First-principles data

## RhBr2 + Cl⁺ + 2e⁻ channel in the electron ionization of gas-phase RhClBr2
ωB97M-V//ωB97X-D3(BJ) results
remark: not checked against measurements; a ground state's spin is unsure
thermochemical threshold energy at 0 K: 15.08 eV

## the gas-phase dissociative electron attachment e⁻ + RhCp(NH3) → Rh(NH3) + Cp⁻
B2GP-PLYP-D3(BJ)//ωB97X-D3(BJ) results
remark: not checked against measurements
thermochemical threshold energy at 0 K: 1.61 eV

## gas-phase EI fragmentation C2F4 + e⁻ → [C2F3]⁺ + F + 2e⁻, parent molecule: tetrafluoroethylene
PBE0-D3(BJ)//ωB97X-D3(BJ) results
remark: a ground state's spin is unsure
thermochemical threshold energy at 0 K: 15.18 eV

## gas-phase ion-pair dissociation e⁻ + VBr3 → VBr2⁺ + Br⁻ + e⁻
B2GP-PLYP-D3(BJ)//ωB97X-D3(BJ) results
remark: not checked against measurements; an electronic state is unsure
thermochemical threshold energy at 0 K: 8.37 eV

## polar dissociation of an isolated Sn(GeH3)Cl3 molecule to SnCl3⁻ and GeH3⁺ by electron impact
ωB97M-V//ωB97X-D3(BJ) results
remark: not checked against measurements
thermochemical threshold energy at 0 K: 6.43 eV

## CF3⁻ + TiCl3 fragmentation channel in DEA to gaseous Ti(CF3)Cl3
ωB97M-V//ωB97X-D3(BJ) results
remark: not checked against measurements
thermochemical threshold energy at 0 K: 0.05 eV

## gas-phase dissociative electron attachment e⁻ + AlMe2(iPr) → AlMe(iPr) + CH3⁻
B2GP-PLYP-D3(BJ)//ωB97X-D3(BJ) results
remark: not checked against measurements
thermochemical threshold energy at 0 K: 3.48 eV

## gas-phase dissociative ionization e⁻ + GaMePh → GaMe + Ph⁺ + 2 e⁻
PBE0-D3(BJ)//ωB97X-D3(BJ) results
remark: not checked against measurements
thermochemical threshold energy at 0 K: 10.13 eV